First-principles data

Q: What does r2SCAN meta-GGA give for Y<sub>3</sub>Au<sub>4</sub>Al<sub>7</sub> [C2/m]?
A: The real dielectric function ε<sub>1</sub>(633 nm) is -4.6 and the imaginary relative permittivity (2nk) at 633 nm is 21.

Task: estimate the r2SCAN meta-GGA result for CuZn4 [I4/m].
Answer: real dielectric function ε<sub>1</sub>(633 nm) -27 and imaginary relative permittivity (2nk) at 633 nm 24

Task: estimate the r2SCAN meta-GGA result for La<sub>2</sub>Rh<sub>4</sub>GaGe<sub>3</sub> [P-4m2].
Answer: real dielectric function ε<sub>1</sub>(633 nm) -0.36 and imaginary relative permittivity (2nk) at 633 nm 14

Q: What does r2SCAN meta-GGA give for CaPdAlGe2 [I-4m2]?
A: The real dielectric function ε<sub>1</sub>(633 nm) is 1.8 and the imaginary relative permittivity (2nk) at 633 nm is 18.

Q: What does r2SCAN meta-GGA give for CaMg2Zn [Cmcm]?
A: The real dielectric function ε<sub>1</sub>(633 nm) is -18 and the imaginary relative permittivity (2nk) at 633 nm is 21.

Q: What does r2SCAN meta-GGA give for Ba<sub>2</sub>Pd<sub>6</sub>SiP [R-3m]?
A: The real dielectric function ε<sub>1</sub>(633 nm) is 4.9 and the imaginary relative permittivity (2nk) at 633 nm is 16.

Q: What does r2SCAN meta-GGA give for Cu<sub>2</sub>Au<sub>4</sub>Zn<sub>5</sub> [P2/m]?
A: The real dielectric function ε<sub>1</sub>(633 nm) is -8.9 and the imaginary relative permittivity (2nk) at 633 nm is 17.

Q: What does r2SCAN meta-GGA give for CeFeSi-type TbTiGe?
A: The real dielectric function ε<sub>1</sub>(633 nm) is 9.4 and the imaginary relative permittivity (2nk) at 633 nm is 19.